Computed values

LAK with a full core hole on r2SCAN geometries gives an O atom (of a hydroxyl; neighbours Ga at 1.93 Å (which has 4 O), Zn at 2.00 Å (4 O), Ga at 2.29 Å (5 O); H at 0.968 Å; 0.97 Å from the defect) at interstitial H (charge +1; as a hydroxyl; nearest metals Ga at 2.5 Å, Zn at 2.5 Å, Ga at 2.7 Å, Ga at 3.4 Å and In at 3.4 Å) in amorphous InGaZnO4 cooled from the melt at 270 K/ps (broadened by 1 eV, energy scale aligned to the experimental peak of ZnO) (remark: such values missed their lab check; a learned potential made the glass) a rising-edge energy at 0.25 Mb in the O K-edge absorption spectrum of 533.53 eV, an O K-edge XAS centroid (528–548 eV) of 539.39 eV, a location of the 1st of 2 maxima in the O K-edge absorption cross-section of 537.1 eV and an energy of the 2nd of 2 peaks in the O K-edge XANES of 541.8 eV.